Calculated properties

| Formula | Case | Theory | Remark | Core-level In 3d binding-energy shift (relative to its element's mean in the defect-free film) [eV] |
|---|---|---|---|---|
| amorphous In-Ga-Zn oxide (In:Ga:Zn = 5:1:3) | In atom (neighbours O at 2.14, 2.21, 2.21, 2.22, 2.22 and 2.46 Å; nearest metal Zn at 3.05 Å), defect-free, quenched sample 5 | HSE06 ΔSCF on r²SCAN geometries | not checked against measurements; a learned potential made the glass | 0.14 |
| amorphous 3:1:1 indium-gallium-zinc oxide | In atom (neighbours O at 2.07, 2.14, 2.15, 2.19 and 2.34 Å; nearest metal In at 3.29 Å; 2.66 Å from the defect) at an O vacancy (charge +2; the missing O was bonded to 4 In; nearest metals In at 2.2 Å, In at 2.6 Å, In at 2.7 Å, In at 3.1 Å and In at 3.6 Å) | r²SCAN ΔSCF | not checked against measurements; a learned potential made the glass; without the cell's charged background, about 0.2 eV higher per unit of positive charge | 0.42 |
| am-InGaZnO4 | In atom (neighbours O at 2.15, 2.17, 2.19, 2.40 and 2.59 Å; H at 1.71 Å; nearest metal Zn at 3.00 Å; 1.71 Å from the defect) at an O vacancy holding one H (charge -1; as H on metal; the missing O was bonded to 1 In and 2 Ga; nearest metals Ga at 1.7 Å, Ga at 1.8 Å, In at 2.4 Å, Zn at 2.8 Å and Zn at 3.2 Å) | LAK ΔSCF on r²SCAN geometries | not checked against measurements; a learned potential made the glass; metals trap two of the electrons, and in HSE06 such forms are almost never as stable as charge +1; without the cell's charged background, about 0.2 eV higher per unit of positive charge | -0.22 |
| amorphous InGaO_x (In/Ga = 3/1) | In atom (neighbours O at 2.07, 2.11, 2.14 and 2.34 Å; H at 1.73 Å; nearest metal In at 3.45 Å; 1.73 Å from the defect) at interstitial H (charge -1; as H on metal; nearest metals In at 1.7 Å, In at 2.0 Å, In at 3.0 Å, In at 3.3 Å and In at 3.4 Å) | HSE06 ΔSCF on r²SCAN geometries | not checked against measurements; a learned potential made the glass; usually not the lowest form at this charge; without the cell's charged background, about 0.2 eV higher per unit of positive charge | -0.20 |
| amorphous 2:1:3 indium-gallium-zinc oxide | In atom (with a share of the trapped electrons; neighbours O at 2.21, 2.22, 2.23, 2.27 and 2.46 Å; nearest metal Ga at 3.02 Å; 5.73 Å from the defect) at an O vacancy holding one H (charge -1; as H on metal; the missing O was bonded to 2 In and 2 Zn; nearest metals Zn at 1.8 Å, Zn at 1.9 Å, In at 2.4 Å, In at 3.1 Å and Zn at 3.5 Å) | HSE06 ΔSCF on r²SCAN geometries | not checked against measurements; a learned potential made the glass; the structure isn't a minimum in HSE06; it may ionize in a larger cell; metals trap two of the electrons, and in HSE06 such forms are almost never as stable as charge +1; without the cell's charged background, about 0.2 eV higher per unit of positive charge | -0.52 |